Computed values

Crystal	Case	Functional	Remark	Migration barrier of the Nb interstitial or interstitialcy (along [-101]) [eV]	Migration barrier of the Nb interstitial or interstitialcy (along [1-21]) [eV]
niobium diffusion along the CSL heterointerface of Cu(111) and β-phase Si₃N₄(0001)	matched at 9:1 surface cells, rotated by 0°, Si3N4 strained by -0.3% and -0.3%	RPBE	the same calculation in r2SCAN missed its lab check; an idealized interface; may depend on the cell's width	0.65	0.65